DFT results

* Ta3B2 (P4/mbm), dilute Si solute: DFT (r2SCAN) B-site substitutional solution enthalpy of Si -1.15 eV, solution energy of Si on the B site at saturation 0.97 eV, volume change per Si atom substituting for B 8.0 Å^3